crystal; symmetry; functional; result
CoAu2InO6; C2/c; r²SCAN+U; "nearest-neighbour bond length d(Co–O) 1.90 Å; nearest-neighbour bond length d(Au–O) 1.98 Å; nearest-neighbour bond length d(In–O) 2.15 Å"
K2AtCl; R-3m, rhombohedral; r²SCAN+rVV10; "mean atoms-in-molecules (AIM) charge on K 0.83 e; mean atoms-in-molecules (AIM) charge on At -0.79 e; mean atoms-in-molecules (AIM) charge on Cl -0.87 e"